With DFT-r2SCAN, we obtain for CdCr₂O₅ (cadmium chromium oxide) [No. 63] a magnetic moment of 0.50 μB per atom.
Calculations on Hf3Nb2Cr3N8 [Pm] (+1.5% biaxial strain in the (100) plane) with DFT-PBEsol yield a magnetic moment of 0.42 μB per atom.